Computed values

Calculations on monolayer NbOBr2 in the NbOI2 structure (at +4% strain along the metal-oxygen chain axis with the other axis held, relaxed from a polar start) with DFT-LDA (remark: not checked against measurements) yield a 2D stress along the metal-oxygen chain axis (positive if tensile) of 3.69 N/m and a 2D stress along the halogen-bridged axis (positive if tensile) of 0.25 N/m.